Calculated properties

DFT (r2SCAN) predicts that orthorhombic Sr3Ru2O7 (SRO327) (space group No. 68) has a partial DOS of Sr 4d states at EF per eV and Sr atom of 0.030, a partial DOS of Ru 4d states at EF per eV and Ru atom of 0.93 and a partial DOS of O 2p states at EF per eV and O atom of 0.13.